crystal, symmetry, case, functional, remark, initial-state S 2p binding-energy shift from the perfect crystal (mean over 4 atoms 2.3 Å from the defect's centre) [eV], initial-state W 4f binding-energy shift from the perfect crystal (mean over 2 atoms 2.4 Å from the defect's centre) [eV], "initial-state S 2p binding-energy shift from the perfect crystal (mean over 2 atoms 3.2 Å from the defect's centre, the lower in value of 2 sorts there) [eV]", "initial-state S 2p binding-energy shift from the perfect crystal (mean over 2 atoms 3.2 Å from the defect's centre, the higher in value of 2 sorts there) [eV]", initial-state W 4f binding-energy shift from the perfect crystal (mean over 2 atoms 3.3 Å from the defect's centre) [eV], initial-state W 4f binding-energy shift from the perfect crystal (mean over 2 atoms 4.0 Å from the defect's centre) [eV]
2H-WS2, P63/mmc, "nearest-neighbor Nb_W–H_i pair, 2H polytype, experimental lattice constants, charge state 0", r2SCAN, "such values missed their lab check, which had only other elements", -0.18, 0.33, -0.27, 0.14, -0.05, -0.11